## NdZnSbO in P4/nmm
HSE06+D3 results
formation enthalpy: -1.82 eV/atom

## Heusler Ni2ZrGa, spin-paired calculation
r²SCAN results
formation enthalpy: -0.54 eV/atom